DFT results

When the complex formed by a substitutional Al atom and a substitutional S atom (Al(C)–S(C)) in cubic diamond (C) (charge 0, spin 1/2, about Cs symmetry, nucleus: C with 3 C at 1.48 to 1.55 Å and 1 S at 1.71 Å, 1.71 Å from the atom with the most spin, mean of 2 alike) is calculated with HSE06, the ¹³C hyperfine A-tensor eigenvalue closest to zero is 136 MHz, the principal ¹³C hyperfine coupling constant of intermediate magnitude is 137 MHz, the principal ¹³C hyperfine coupling constant of largest magnitude is 195 MHz and the core spin-polarisation contribution to the ¹³C Fermi contact term is -19.9 MHz. We ran HSE06 on the complex formed by Si-site B and Si-site Be (B(Si)–Be(Si)) in 4H-SiC in P63mc (4H polytype, charge 0, spin 1/2, on the hexagonal site of Si and the hexagonal site of Si, about C1 symmetry, nucleus: C with 4 Si at 1.89 to 1.93 Å, 3.06 Å from the atom with the most spin) (remark: the cell is far too small for this state) and found that its ¹³C hyperfine A-tensor eigenvalue closest to zero is -0.52 MHz, its principal ¹³C hyperfine coupling constant of intermediate magnitude is -0.58 MHz, its principal ¹³C hyperfine coupling constant of largest magnitude is 10.3 MHz and its core spin-polarisation contribution to the ¹³C Fermi contact term is -4.17 MHz.